DFT results

Within PBE0-D3(BJ)//ωB97X-D3(BJ), the gas-phase reaction RuOF4 + N2H4 → RuO(NH2NH)F3 + HF (remark: the same calculation in ωB97M-V missed its lab check on activation energies) is found to have an activation enthalpy at 298 K (from separated reactants, singlet path) of -78.1 kJ/mol.
the gas-phase ion-pair formation e⁻ + Zr(NH2)2(NMe2) → Zr(NH2)(NMe2)⁺ + NH2⁻ + e⁻ was studied in B2GP-PLYP-D3(BJ)//ωB97X-D3(BJ) (remark: not checked against measurements), where its thermochemical threshold energy at 0 K equals 9.47 eV.